Compound; Symmetry; System; Theory; Remark; Result; experimental value
ordered W₀.₅Mo₁.₅N; C2/m, monoclinic; -; r2SCAN meta-GGA; -; "distance from nitrogen to the closest atom in its first coordination shell 2.108 Å; distance from nitrogen to the furthest atom in its first coordination sphere 2.140 Å"; -
Ni₆CoIrSi₈; Pm, monoclinic; -; GGA-PBE; -; mean density of states in a window of roughly ±0.4 eV centred on E_F 0.288 states/eV per atom; -
Pb₂Al₂Ba₃; Immm, orthorhombic; -; PET-MAD-S 1.6 (machine-learned potential); -; minimum optical phonon frequency ω_min at the Γ point (imaginary modes negative) 37.08 1/cm; -
GaZnYO₄; R3m, rhombohedral; -; SevenNet-0 (machine-learned potential); -; "elastic constant C44 61.23 GPa; Poisson's ratio from the Hill-averaged bulk and shear moduli 0.345; polycrystalline P-wave velocity 6.356 km/s; shear sound speed (polycrystalline) 3.095 km/s; θ_D from the mean sound velocity 443.0 K"; -
ordered SrHf₀.₅Ti₀.₅O₃; Amm2, orthorhombic; -; GGA-PBEsol; doubtful; harmonic mean of the directional hole effective masses 1.338 m_e; -
ordered ScIn₀.₅Ga₀.₅O₃; R3, rhombohedral; -3.6% biaxial strain in the (0001) plane; GGA-PBEsol; -; average of the two in-plane principal stresses (tension taken as positive) -13.50 GPa; -
Sc2GaN3; Immm; at 10 GPa; PET-OMat-S+D3(BJ) (machine-learned potential); -; V/N 10.3 Å^3/atom; -
AlN (aluminum nitride); F4̄3m, cubic; +1% biaxial strain in the (111) plane; PW91; -; "minimum optical phonon frequency ω_min at the Γ point (imaginary modes negative) 619.4 1/cm; average ε_∞ 4.619; isotropically averaged refractive index n(λ → ∞) 2.149; signed birefringence (n_ε − n_ω) -0.011"; "unstrained AlN (P63mc): refractive index = 2.15 (at 413.3 nm); unstrained AlN (zinc blende, F-43m): electronic permittivity = 4.2"
D022 tantalum trialuminide; I4/mmm, tetragonal; -; PW91; -; "mean density of states in a window of roughly ±0.2 eV centred on E_F 0.159 states/eV per atom; average Fermi velocity 3.355 10⁵ m/s"; -
Rb2CaHfSe4; C2/m; +2.4% uniaxial strain along [100]; PET-MAD-S 1.6 (machine-learned potential); -; "E(ε) − E(0) 3.392 meV/atom; longitudinal stress in uniaxial tension (+) or compression (−) 1.450 GPa"; -
Sn₂AgCu₂; P3m1, trigonal; -; SevenNet-l3i5 (machine-learned potential); -; V/N 19.1 Å^3/atom; -
ordered Mg₀.₅Zn₀.₅O; R3̄m, rhombohedral; -1.5% biaxial strain in the (0001) plane; MACE-MPA-0 (machine-learned potential); -; V/N 9.7 Å^3/atom; -